HfCp2Me2 adsorbed on dried amorphous SiO2, with strained, exposed Si and 1.4 free OH per nm² (intact molecule, surface coverage 0.69 nm^-2) was studied in r2SCAN+rVV10 (remark: one small patch, and a learned potential made the glass; the surface is metastable, as it has a lower form; at best metastable, as a reacted form is lower in r2SCAN+rVV10), where its Bader net charge on the adsorbed molecule or its fragments equals 0.14 e and its vacuum-level change caused by the adsorbate equals -1.75 eV.
A C atom (in C2H3O2; bonded to 3 H and C) of reacted acetic acid (split into C2H3O2 (on In and Zn) and H (on O)) on bare, unpassivated amorphous InGaZnO4 (coverage = 0.86/nm2) was studied in PBEsol ΔSCF on r2SCAN+rVV10 geometries (remark: its lab check passed, but had no case like this; one small patch, and a learned potential made the glass; other products may be lower), where its C 1s core-electron binding energy (CEBE) from the adsorbate-free substrate's vacuum level on a scale anchored to one measured line equals 291.04 eV.